DFT results

formula	symmetry	system	method	remark	∫(ρ↑ − ρ↓) dV over the atom's Voronoi cell [electrons]
o-hafnium oxide	Pca2_1	fluorine–scandium complex (F_O–Sc_Hf), charge -1, spin 1/2, on the O site with 3 Hf at a mean 2.10 Å, about C1 symmetry, nucleus: F with 1 Sc at 2.14 Å and 2 Hf at 2.18 to 2.32 Å, part of the defect, 2.32 Å from the atom with the most spin	PBEsol on HSE06 geometries	this charge is never the stable one; the electron may be partly the host's own	0.068
zinc-blende silicon carbide	-	silicon-site silver (Ag_Si), 3C polytype, charge +1, spin 1, about C3v symmetry, nucleus: Si with 4 C at 1.88 to 1.89 Å, 1.88 Å from the atom with the most spin, mean of 3 alike	PBEsol on HSE06 geometries	-	0.005